At the r2SCAN+rVV10 level, a surface O atom (bonded to 3 Zr, and to Zr of the adsorbate; 0.9 Å below the adsorbate-free surface's top heavy atom) beside the adsorbed product of the step O-Zr(C5H5)(NMe2)2* + H2O → O-Zr(C5H5)(NMe2)(OH)* + HNMe2 (earlier: ZrCp(NMe2)3 binds at O-H and loses NMe2 as HNMe2) on OH-terminated m-ZrO2(-111) (4.5 bridging OH nm⁻²) (coverage 0.75 per nm²) (remark: the product may have lower forms) shows a shortest bond length O-Zr of 2.19 Å, a longest bond length O-Zr of 2.35 Å and a bond length O-Zr (to the adsorbate) of 2.19 Å.